DFT results

Mn2RhZn in F-43m / r2SCAN / C11: 145 GPa / C12: 126 GPa / C44: 111 GPa
cyclopentadienylcesium (C5H5Cs) in Pnma / r²SCAN+rVV10 / effective mass of electrons: 1.30 m0
SrTcO4F in C2/m / r²SCAN with spin–orbit coupling / spin-splitting energy ΔE (VB): 0.00 meV / coefficient α of the SOC-induced valence-band spin splitting: 0.00 eV Å / CB spin splitting: 0.00 meV / k-linear conduction-band spin-splitting coefficient: 0.00 eV Å
Y4Ga2Te in I-42d / r2SCAN / occupation n_4d per Y atom: 2.0 / occupied Y 4d band center relative to the Fermi level: -2.05 eV / occupation n_4s per Ga atom: 1.2 / occupied Ga 4s band center relative to the Fermi level: -6.08 eV / occupation n_4p per Ga atom: 2.6 / occupied Ga 4p band center relative to the Fermi level: -1.36 eV
Pu2Pt4GaSi3 in P-4m2 / r2SCAN / volume: 17.8 Å3/atom
Ir2SnP in P21/c / r2SCAN / C46: 7.3 GPa
AgSnSeF in P4/nmm / r²SCAN with spin–orbit coupling / spin-splitting energy ΔE (VB): 0.00 meV / coefficient α of the SOC-induced valence-band spin splitting: 0.00 eV Å / CB spin splitting: 0.00 meV / k-linear conduction-band spin-splitting coefficient: 0.00 eV Å
Y6Se5S in C2/m / r2SCAN / calculated energy band gap: 0.00 eV
Ti4GaSnC2 in P-6m2 / r2SCAN / DOS at E_F with SOC: 0.32 per eV per atom
LaHfNbO6 in P-31c / r2SCAN / occupation n_4d per Nb atom: 2.5 / band center ε_4d − E_VBM of occupied Nb states: -3.37 eV / occupation n_2p per O atom: 4.9 / band center ε_2p − E_VBM of occupied O states: -1.78 eV
Zr2Nb2Ru in I4/mmm / r2SCAN / C_abs/V of a small sphere in water (400–700 nm): 12 μm²/μm³ / C_abs/V of a small sphere in water (700–1350 nm): 4.4 μm²/μm³
La3Pt4Sn4 in Immm / r2SCAN / bare Drude plasma energy: 3.50 eV / lowest principal unscreened plasma frequency: 2.63 eV / position of the lowest plasmon resonance: 11.56 eV / total solar absorptance of an opaque surface: 49 % / daylight transmission at 10 nm thickness: 40 % / width of the photon-energy range with hyperbolic dispersion: 0.00 eV
Ca2TaMoO6 in C2/m / r²SCAN+U shifted to the HSE06 gap / calculated offset of the absorption onset above the band gap: 0.59 eV / E_onset (direct absorption, α = 10/μm): 3.18 eV / optical absorption coefficient for vertical transitions at a wavelength of 589 nm: 0.00 per μm / η_max of an ideal 0.5 μm thick solar cell (direct transitions only): 4.3 %
CaAgZn in Pnma / r2SCAN / Ca 3d PDOS at E_F (states/eV/Ca atom): 0.58 / Ag 4d PDOS at E_F (states/eV/Ag atom): 0.035 / Zn 3d PDOS at E_F (states/eV/Zn atom): 0.005
Cs2Mn3Br8 in C2/m / r²SCAN+U+rVV10 / hole effective mass along the c axis: 10 m0 / hole eff. mass (b direction): 16 m0
Ni2CoTi3(PO4)6 in P1 / HSE06 / calculated smallest direct gap: 2.46 eV